First-principles data

Ti$_{5}$NbRu$_{6}$ [Immm], point defect $\mathrm{Ti_{Ru}}^{×}$ (next to 1 Nb and 7 Ti), cell size N$_{atoms}$ = 24 by r2SCAN+D3(BJ) => DOS near E$_{F}$ (about ±0.4 eV) 0.460 states/eV per atom
ScInN$_{2}$ [Pmc2$_{1}$], (010) slab, 6.1 Å thick by DFT (PBEsol) => ionization energy 5.32 eV
Mo3ReS4Se4 [P3m1, #156], Te_Se defect (site 3 of 4), 1 in 12 by DFT-LDA => DOS near E$_{F}$ (about ±0.4 eV) 0.372 states/eV per atom
FrKCl2 [R-3m] by HSE06 hybrid DFT => mean atomic volume 38.7 A^3/atom